Simulation summary

rhombohedral B2 P1 Sb1 in R3m by r2SCAN => calculated electronic band gap 0.52 eV
hexagonal Pd1 Se1 in P6₃mc by r2SCAN => calculated electronic band gap 0.00 eV; vs measured: Pd1 Se1 (B34, P42/m): band gap = 0.2 eV (polycrystal, thermal gap, n-type)
monoclinic Cd1 H2 O4 Sn1 in Pm, cell parameters taken from H₂CdGeO₄ by r2SCAN => calculated electronic band gap 2.29 eV
tetragonal Cd2 O6 Ti1 Zr1 in P4/mmm by LDA => calculated electronic band gap 0.00 eV
orthorhombic Nb1 O2 in Pbcn, cell parameters taken from TiO₂ by PBEsol => calculated electronic band gap 0.00 eV; vs measured: unstrained Nb1 O2 (I41/a): band gap = 0.88 eV
tetragonal La1 Na1 O6 Zr2 in I-42m, (001) in-plane biaxial strain of -1.5% by PBE => calculated electronic band gap 3.74 eV
Sn2SiC in R3m, at 4 GPa by LDA => calculated electronic band gap 0.00 eV
monoclinic Al2 Au2 K1 Sr1 in Cm by PBE => calculated electronic band gap 0.00 eV
MnNi2Ge2 in Cmcm, -3% biaxial strain in the (100) plane, other dimensions held by PBE (remark: doubtful) => calculated electronic band gap 0.00 eV
rhombohedral Hg1 O6 Sn2 Zn1 in R3 by PBE => calculated electronic band gap 0.55 eV
tetragonal Ca1 Li1 Sb1 in P4/nmm, (001) in-plane biaxial strain of +1% by PBEsol => calculated electronic band gap 0.76 eV
monoclinic As1 Bi2 O8 P1 in C2, cell parameters taken from Au₂AsPO₈ by PBE0@PBE => calculated electronic band gap 5.64 eV